| Compound | Symmetry | Method | Remark | Result | experiment |
|---|---|---|---|---|---|
| PdCl<sub>4</sub> | C2/c | r²SCAN+rVV10 | - | E<sub>hull</sub> 16 meV/atom; cohesive energy per atom 2.49 eV/atom; D<sub>calc</sub> 3.58 g/cm³ | - |
| DyAgSe<sub>2</sub> | P2<sub>1</sub>2<sub>1</sub>2<sub>1</sub> | r2SCAN meta-GGA | 4f levels left out | E<sub>hull</sub> 10 meV/atom; D<sub>calc</sub> 7.18 g/cm³ | density 7.12 g/cm³ (orthorhombic, AgErSe2 type, X-ray) |